First-principles data

Q: What does HSE06 + SOC give for Ba₂TeSe (space group Pmmn)?
A: The intrinsic carrier concentration at 900 K is 1.2e+14 per cm³.

Q: What does HSE06 + SOC give for TlHgAsS₃ (space group Cmce)?
A: The intrinsic carrier concentration at 900 K is 4e+14 per cm³.

Q: What does r²SCAN + SOC give for beta-HfNBr (space group R-3m)?
A: The intrinsic carrier concentration at 900 K is 3.9e+14 per cm³.

Task: estimate the HSE06 + SOC result for copper(I) sulfide (Cu₂S) (space group P4₃2₁2).
Answer: intrinsic carrier concentration at 900 K 3e+15 per cm³